DFT results

MnFeIr3Ni3 (space group P-4m2) by PET-OMat-S (machine-learned potential) => incompressibility 164 GPa
Li2CrTe2 (space group #115) by WC => magnetic moment 0.8 μB per atom